Formula	Space group	Case	Method	Remark	Result
Ru-Al compound Ru₂Al₃	No. 139	self-supporting film (orientation (110), thickness 1.09 nm), 5-atomic-layer-thick film	PBEsol on rescaled r2SCAN geometries	not checked against measurements	energy per atom relative to the bulk crystal at 0 K 0.352 eV atom⁻¹; surface excess energy based on nominal area at 0 K 2.28 J/m^2
clean β-Ga₂O₃(010) surface	-	O atom (in O2; bonded to O, and to Ga of the surface; accepting an H bond from O; one of 2 alike) of reacted H2O2 (split into O2 (on Ga) and 2 × H (on O)), coverage 0.73 × 10¹⁴ cm⁻²	r2SCAN+rVV10	the surface is metastable, as it has a lower form; other products may be lower	O–O bond length 1.49 Å; O–Ga bond length to the surface 1.87 Å; H-to-acceptor distance in the hydrogen bond received from oxygen 1.86 Å; height relative to the topmost heavy atom of the surface before adsorption 1.3 Å
Zn₂SnO₄ (P₄₁₂₂) with 12.5% Ge substitution for Zn (3.1×10²¹ cm⁻³)	-	charge-neutral periodic doping, site bonded to 4 oxygen atoms, cell fixed to the undoped r2SCAN lattice, dopant site symmetry 2, no spin-orbit interaction	TASK on r2SCAN geometries	not checked against measurements; another form is close in energy, and other methods may prefer it	computed mean energy of the in-gap impurity band above the valence band maximum 2.15 eV; computed bottom of the impurity band in the band gap, measured from the valence band maximum 1.20 eV; computed maximum energy of the in-gap impurity band (IB), referenced to E_v 2.64 eV; filling fraction of the dopant-induced band in the gap 100 %; Ge-projected weight of the in-gap impurity band 32 %; fraction of the in-gap impurity band localized on the nearest neighbors of Ge 50 %
ferroelectric orthorhombic HfO₂	-	tantalum-carbon pair (Ta_Hf–C_O), most stable configuration of each charge state	HSE06	not checked against measurements	relaxation volume of the defect with charge -3, electron chemical potential at the VBM 10.4 Å³; relaxation volume in charge state -3 with the Fermi level at the conduction band minimum 6.2 Å³; gradient of formation energy against tensile biaxial strain, (001) plane, charge -3, p-type limit (E_F at VBM) -118 meV/%; slope of defect formation energy vs. tensile strain, uniaxial stress along [100], charge -3, Fermi level at the valence band edge -9 meV/%
Ge(110) surface with all other sites capped by H	-	band of the Ge-H stretch of GeH bonded to three Ge (2 modes per cell) beside the reacting site before the step H2S(g) → SH* + H* (at two bonded surface atoms (bare Ge and bare Ge)), cell covering 1.4 square nanometres	r2SCAN+rVV10	not checked against measurements	integrated IR absorption intensity per cell, polarised along the surface normal 36 km/mol
bimolecular gas-phase exchange Ti(C₂H₅)₂F₂ + Zn(C₂H₅)₂ → Ti(C₂H₅)₃F + Zn(C₂H₅)F	-	-	CCSD(T)//ωB97X-D3(BJ)	not checked against measurements	molar reaction enthalpy Δ_rH at T = 298 K 111.3 kJ/mol
amorphous In-Ga-Zn oxide (In:Ga:Zn = 2:1:2)	-	O atom (bonded to 3 In and 1 Zn at 2.01 to 2.28 Å), defect-free, quenched sample 6	HSE06 on r2SCAN geometries	such values missed their lab check; a learned potential made the glass	C_Q (e²qQ/h) of ¹⁷O 2.71 MHz
the reaction Ni(EtCp)2* → Ni(cyclo[C(CHCH3)CHCHCHCH])(EtCp)* + H* on Al/Ni-terminated NiAl(110) precovered with 21.9 Ni per nm²	-	1.64 nm² cell	RPBE//rev-vdW-DF2	the program warned about an electronic state	E_a from the adsorbed reactant 0.81 eV; transition-state level on the energy profile, with the gas-phase reactant as zero 0.24 eV
Hf(N(CH3)2)2(NH2)Cp adsorbed on Hf/N-terminated HfN(100)	-	-	rev-vdW-DF2	this method missed its lab check	reaction energy to form it from solid hafnium and gaseous CH₄, NH₃ and H₂ 3.81 eV
amorphous In-Ga-Zn oxide (In:Ga:Zn = 2:2:1)	-	hydroxyl's H at interstitial H (charge +1)	LAK on r2SCAN geometries	such values missed their lab check, which had only other elements; a learned potential made the glass; some sites include a lasting rearrangement of the glass	site-averaged ²H NMR quadrupolar coupling magnitude C_Q (33 sites) 0.231 MHz; unsigned quadrupolar coupling C_Q of the ²H nucleus, lowest value among 33 sites 0.120 MHz; largest absolute ²H quadrupole coupling constant C_Q among 33 sites 0.299 MHz; 1σ dispersion in the magnitude of C_Q (e²qQ/h) for ²H over 33 sites 0.043 MHz
CH₂CHCHC(a) → CHCHCHC(a) + H(a) on RuAl(110)-Al/Ru	-	-	RPBE//rev-vdW-DF2	not checked against measurements	energy change of the surface reaction, each species adsorbed on its own -0.29 eV
a Si dangling bond (backed by three O) near the interface of SiO2 on Si0.75Ge0.25(001) strained to Si	-	3.6 Å into the amorphous SiO2 from interface 2, total charge 0, reaction: Si• + NH3 → Si-NH2 + H	RPBE	one path at one site in one model; the bonds that change differ from those named; an end point may not be fully relaxed; not checked against measurements	transition-state energy, E_TS, with the bare neutral dangling bond and NH₃ in the gas phase as the energy zero 0.45 eV
bare Si0.5Ge0.5(100), with buckled dimers (p(2×2))	-	etch step (*Ge)2(*SiCl)GeCl → the surface without it + GeCl2(g) (GeCl2 leaving, with its neighbour's Cl; once the site has reacted with 1 Cl2), 1.22 nm² cell	rev-vdW-DF2//r2SCAN+rVV10	r2SCAN+rVV10 missed its lab check on desorption; for the first to leave a perfect terrace; one random arrangement of the alloy	rxn energy (to sep. products) 3.99 eV
NH₃(ads) → NH₂(ads) + H(ads) on Rh(211) at a NH precoverage of 9.4 nm⁻²	-	1.07 nm² of surface per periodic cell	harmonic transition-state theory on r2SCAN+rVV10//rev-vdW-DF2	the same calculation in rev-vdW-DF2 missed its lab check on clean surfaces' barriers; the slab's lower magnetic state isn't used	log10 k_fwd (s⁻¹) at 200 °C 0.5; log10 k_fwd (s⁻¹) at 300 °C 2.4; log10 k_fwd (s⁻¹) at 400 °C 3.8; log10 of the reverse rate constant in s⁻¹ at 300 °C, per site at unit coverages 1.1; log10 of the reactive sticking probability at 300 °C, assuming no blocking by the layer -8.3
3C-SiC	F-43m	Mo on Si's site, net spin 0 μB at charge +2 and 1 μB at charge +1	DD-r2SCAN	such barriers missed their lab check, and real ones can be far lower	Marcus barrier for conduction-band electron capture by the +2 charge state 1.78 eV; classical h⁺ capture barrier (CCD curve crossing, q_initial = +1) 0.12 eV; Marcus barrier for valence-band hole capture by the +1 charge state 0.11 eV
SiH₃Cl* dissociation to SiH₂Cl* + H* over Si-precovered, Si-terminated Mo₃Si(110) (8.9 adatoms/nm²)	-	1.35 nm² of surface per periodic cell	r2SCAN+rVV10//rev-vdW-DF2	the same calculation in rev-vdW-DF2 missed its lab check on clean surfaces' barriers	E_a from the adsorbed reactant 0.39 eV; activation barrier for the back reaction starting from separately adsorbed products 1.48 eV; transition-state level on the energy profile, with the gas-phase reactant as zero 0.00 eV
alpha-quartz GeO₂	No. 152	aluminum-aluminum pair (Al_Ge–Al_Ge), charge -1, spin 1/2, about C1 symmetry, nucleus: O with 2 Al at 1.83 to 1.84 Å, with the most spin	r2SCAN on HSE06 geometries	-	¹⁷O quadrupole coupling constant -14.1 MHz; atomic spin population (Voronoi partitioning) 0.825 electrons
amorphous mixed oxide of indium, gallium and zinc in the atomic proportions 2:3:1	-	O atom (bonded to 2 Ga and 1 Zn; 3.56 Å from the defect) at an O vacancy holding one H (charge +1; as H on metal; the missing O was bonded to 2 Ga and 1 Zn; nearest metals Ga at 1.7 Å, Zn at 2.2 Å, Ga at 2.2 Å, Zn at 2.8 Å and Ga at 3.2 Å)	r2SCAN	not checked against measurements; a learned potential made the glass; includes a lasting rearrangement of the glass; without the cell's charged background, about 0.2 eV higher per unit of positive charge; with the core hole its sign may differ	initial-state chemical shift of the O 1s binding energy from its mean in the defect-free film 0.56 eV; O 1s BE shift (initial state only, same atom, defective minus pristine) 0.73 eV
wurtzite GaN	-	phosphorus-iron pair (P_N–Fe_Ga), charge 0, spin 5/2, about C3v symmetry, nucleus: Ga with 4 N at 1.93 to 1.96 Å, 2.94 Å from the atom with the most spin, mean of 3 alike	r2SCAN on HSE06 geometries	-	C_Q(⁶⁹Ga) -6.53 MHz; atomic spin population (Voronoi partitioning) 0.008 electrons
wurtzite AlN	P63mc	C on N's site next to Zn on Al's site, charge -1, spin 1/2, about C3v symmetry, nucleus: Al with 4 N at 1.86 to 1.90 Å, 4.89 Å from the atom with the most spin, mean of 3 alike	DD-PBE0 on HSE06 geometries	the isotropic part lacks core polarization	isotropic hyperfine parameter a for ²⁷Al 4.33 MHz; ²⁷Al dipolar hyperfine coupling b (A_∥ = a_iso + 2b) 0.81 MHz
aqueous cleavage of the Zr-O bond of ZrF₃-OSi(OH)₃ (a cluster model of a silicate of Zr) by water	-	microsolvated by 3 additional waters, hydrolysis in pure water	LC-ωPBE-D3(BJ)/SMD//B3LYP-D4	this method missed its lab check; includes the metal's uptake of water; the metal may hold too few waters; forms with a further bridge, which can be much lower, were left out	G_rel of the reactant complex (RC) at 25 °C, with the infinitely separated reactants set to zero -71.0 kJ/mol; G(TS) − ΣG(isolated reactants) for Zr–O bond cleavage at 25 °C -14.3 kJ/mol; ΔG of the product complex vs. separated reactants (25 °C) -45.5 kJ/mol
amorphous mixed oxide of indium, gallium and zinc in the atomic proportions 5:1:3	-	In atom (bonded to 6 O; 3.71 Å from the defect) at interstitial H (charge -1; as H on metal; nearest metals Zn at 1.7 Å, In at 1.9 Å, In at 2.7 Å, In at 3.3 Å and Ga at 3.3 Å)	r2SCAN	such values missed their lab check, which had only other elements; a learned potential made the glass; usually not the lowest form at this charge	¹¹⁵In quadrupole coupling C_Q (eQV_zz/h) 60 MHz; quadrupolar asymmetry parameter η_Q 0.30
indium gallium oxide (amorphous, 1 In per 5 Ga)	-	Ga atom (neighbours O at 1.84, 1.87 and 1.87 Å; H at 1.54 Å; nearest metal Ga at 3.13 Å; 1.54 Å from the defect) at an O vacancy holding two H (charge 0; as two H on metals; the missing O was bonded to 1 In and 2 Ga; nearest metals Ga at 2.0 Å, In at 2.0 Å, Ga at 2.4 Å, Ga at 3.0 Å and Ga at 3.2 Å)	HSE06 on r2SCAN geometries	such values missed their lab check; a learned potential made the glass	nuclear quadrupole coupling constant C_Q of ⁷¹Ga -24.9 MHz; quadrupolar asymmetry parameter η_Q 0.48
HF-modified (0.9 nm⁻²) reconstructed a-Al₂O₃ surface with OH	-	recoil ejection of F from the surface, PKA: F with 1 F–Al bond to the surface, depth from topmost atom: 0.72 Å, E_PKA = 8.697 eV, direction: outward normal, cell: 1.11 nm², temperature: 0 K, one trajectory	r2SCAN molecular dynamics	a learned potential made the glass	mag. moment on the F (atomic spheres, 5.89 fs) 0.00 Bohr magnetons; mag. moment on the F (atomic spheres, 12.51 fs) 0.00 Bohr magnetons; mag. moment on the F (atomic spheres, 18.81 fs) 0.00 Bohr magnetons; mag. moment on the F (atomic spheres, 27.42 fs) 0.00 Bohr magnetons; mag. moment on the F (atomic spheres, 37.92 fs) 0.34 Bohr magnetons; mag. moment on the F (atomic spheres, 48.42 fs) 0.41 Bohr magnetons